PBE0-D3(BJ)//ωB97X-D3(BJ) predicts that vapor-phase Fe(C6H6) splitting into one iron atom and C6H6 (remark: not checked against measurements) has a bond dissociation energy at 0 K of 0.47 eV.